formula, symmetry, system, theory, result
AlWMo₄, #12, -2% biaxial strain in the (001) plane, r²SCAN, longest center-to-vertex distance in the Mo coordination polyhedron 3.254 Å; ε⊥ (normal to the (001) plane) 1.714 %
Mo₃Ti₄, #12, -1.5% biaxial strain in the (100) plane, r²SCAN, longest center-to-vertex distance in the Mo coordination polyhedron 2.807 Å; ε⊥ (normal to the (100) plane) 1.783 %